Compound  Symmetry  System  Method  Formation energy [eV per atom]  observed
Cu3Ge (copper germanide)  Pm-3m  -  DFT (r2SCAN)  0.03  -
Co4SbTe3  P63/mmc  no spin  DFT (r2SCAN)  0.06  -
1T-germanium disulfide  -  -  vdW-DF-cx  -0.29  GeS2 (phase not stated): formation enthalpy = -125.4 kJ/mol (298 K)
ErYO2(SeO4)  C2/c  -  r2SCAN+rVV10  -2.62  -
L21 ScCo2Ga  -  NM calculation  DFT (r2SCAN)  -0.34  -
FePdSbO5  P-1  -  r2SCAN+U+rVV10  -1.40  -
Mn3FeTiN4  Cmm2  -  DFT (r2SCAN)  -0.54  -
Ca3In2O6  Cmcm  NM calculation  DFT (r2SCAN)  -2.57  -
Ba2CuTaTe5  Cmcm  -  DFT (r2SCAN)  -1.00  -
SrSiO3 (strontium metasilicate)  P4/mnc  NM calculation  DFT (r2SCAN)  -3.16  SrSiO3 (C2/c): formation enthalpy = -371.2 kcal/mol, or -3.219 eV/atom (single crystal, 298 K)
AlZrMoS5  Pca21  -  r2SCAN+rVV10  -1.23  -
Hf3Ta3Sn5  P63/mmc  NM calculation  DFT (r2SCAN)  -0.28  -
Zn2MnSnO6  R3  -  r2SCAN+U+rVV10  -1.81  -
trirutile cobalt tantalate  -  -  r2SCAN+U  -2.81  -
FeSc2Te4  P2/m  -  r2SCAN+rVV10  -1.00  -
Sc2Cr3S12  P321  -  DFT (r2SCAN)  -0.95  -
Cu6Sn  R-3  -  DFT (r2SCAN)  0.04  -
Ta3Te  C2/m  -  DFT (r2SCAN)  -0.15  -
Cu2GeSb2S6  P1  NM calculation  optB86b-vdW  -0.26  -
LaV2Ag  Cmcm  -  DFT (r2SCAN)  -0.07  -
GaV2O4  Cm  -  r2SCAN+U  -2.37  -
MnRu3Ge6  P-4c2  NM calculation  DFT (r2SCAN)  -0.16  -
Ca3Fe4Ru2Si6  C2/m  -  DFT (r2SCAN)  -0.47  -
BaIr2O5  P4/mmm  -  DFT (r2SCAN)  -1.26  -
BaLaFe3O7  Cmm2  -  r2SCAN+U  -2.41  -
Sr2Mo2O7  R3m  -  DFT (r2SCAN)  -2.55  -
RuO(NO3)2  P4bm  -  r2SCAN+rVV10  -0.53  -
CoBTe3  P-3  -  r2SCAN+rVV10  0.03  -
AgGaSn2Bi4  I-42m  -  r2SCAN+rVV10  0.13  -
MgAl2SiO6  R-3m  -  DFT (r2SCAN)  -2.89  -
Tb3SnB  Pm-3m  -  DFT (r2SCAN)  -0.58  -
SrMn3HfN5  C2/c  -  DFT (r2SCAN)  -0.92  -